amorphous InGaZnO4, O atom (bonded to 2 In, 1 Ga and 1 Zn; to 2 In and 2 Ga without the defect; 3.10 Å from the defect) at an O vacancy (charge 0; the missing O was bonded to 1 In and 2 Ga; nearest metals Ga at 1.6 Å, Ga at 1.8 Å, In at 2.3 Å, Zn at 2.9 Å and Zn at 3.0 Å) by DFT-r2SCAN (remark: such values missed their lab check; a learned potential made the glass) → ¹⁷O quadrupolar coupling constant C_Q -3.14 MHz, EFG tensor asymmetry 0.61